When gaseous V(SMe)4 (name: tetrakis(methanethiolato)vanadium) is calculated with binary-encounter-Bethe (BEB) theory on Hartree-Fock orbitals with an ωB97M-V threshold (remark: not checked against measurements; its ionization threshold is unsure), the ionization rate constant Kiz for Maxwellian electrons at Te = 2 eV is 1e-15 m³/s, the ionization rate constant Kiz for Maxwellian electrons at Te = 3 eV is 7.5e-15 m³/s, the ionization rate constant Kiz for Maxwellian electrons at Te = 5 eV is 4.5e-14 m³/s and the ionization rate constant Kiz for Maxwellian electrons at Te = 10 eV is 2.2e-13 m³/s.